Computed values

a vacuum-separated ZrO₂ (001) slab containing 8 cation planes and constructed from the tetragonal structure (space group P42/nmc) (indexing cell: 3.6 × 3.6 × 5.2 Å, adsorbates: none) was studied in HSE06 on r2SCAN+rVV10 geometries (remark: this method missed its lab check; the k-mesh can miss a band edge), where its bulk-referenced ionization potential (average of the two surfaces) equals 8.89 eV. Within one-shot HSE06 on r2SCAN+rVV10 orbitals and geometries, a free-standing (1̄11) slab of monoclinic (P21/c) Hf₀.₅Zr₀.₅O₂ with 5 cation layers (alternating Hf/Zr layers, 2 substitution(s) of 2 F for one O per 44 Å² cell on each side) (remark: not checked against measurements; the k-mesh can miss a band edge) is found to have an ionisation energy on the higher-vacuum-level side of 9.92 eV, an ionisation potential referenced to the lower of the two faces' vacuum levels of 9.05 eV, a higher-vacuum-level-side electron affinity of 4.38 eV, an electron affinity (EA) on the lower-vacuum-level side of 3.51 eV and a calculated energy band gap (counting any surface states) of 5.54 eV. a free-standing HfO₂ slab (parent phase: polar orthorhombic Pca21, orientation: (011), cation layers: 8) (c as the polar axis, biaxial strain of -1.5%, OH⁻/H⁺ adsorbed on the positive/negative polar surfaces, 1 each per 36 Å²) was studied in one-shot HSE06 on r2SCAN+rVV10 orbitals and geometries (remark: not checked against measurements; sensitive to the arrangement of H; the k-mesh can miss a band edge), where its ionization energy at the positive polar face equals 7.60 eV, its ionisation energy at the polarisation's negative face equals 6.64 eV, its depth of the conduction band minimum below the vacuum level of the positive polar face equals 2.18 eV, its χ (P⁻ surface) equals 1.22 eV and its calculated energy band gap (counting any surface states) equals 5.42 eV.